{"formula": "TiMn₂Pt₉", "sg": "P4/mmm, tetragonal", "xc": "r2SCAN + spin-orbit coupling", "magnetocrystalline anisotropy energy per unit volume [MJ/m³]": -1.04, "anisotropy energy E_ani [meV per magnetic atom]": -0.59}
{"formula": "Sr₂Au₂Sn", "sg": "Immm, orthorhombic", "case": "197Au Mössbauer spectrum", "xc": "DFT (r2SCAN)", "quadrupole splitting ΔEQ of Au [mm/s]": 3.97, "main component Vzz of the EFG tensor at Au [×10²¹ V/m²]": 37.3, "EFG asymmetry (Au)": 0.13}
{"formula": "CsGeVI₆", "sg": "C2, monoclinic", "xc": "r2SCAN + spin-orbit coupling", "m_orb(V) for M ∥ [−0.07 0 1] [Bohr magnetons]": -0.087}
{"formula": "PdPtCu₁₄", "sg": "Amm2, orthorhombic", "xc": "DFT (r2SCAN)", "main component Vzz of the EFG tensor at Pt [×10²¹ V/m²]": -11.4, "EFG asymmetry (Pt)": 0.22}